r2SCAN on r2SCAN+rVV10 geometries gives an O atom (in C10H28GeO2SbSi2; bonded to C and Ge; accepting an H bond from O; one of 2 alike) of the adsorbed product of the step O-Ge(OEt)3* + Sb(SiMe3)3 → O-Ge(OEt)2(Sb(SiMe3)2)* + SiMe3(OEt) (earlier: Ge(OEt)4 binds at O-H and loses OEt as EtOH) on SiO2(101) (α-cristobalite, single SiOH: 4.9 nm⁻²) (areal coverage of 0.61 per square nanometer) (remark: the product may have lower forms) an initial-state Bader charge of O (no core hole) of -1.19 e.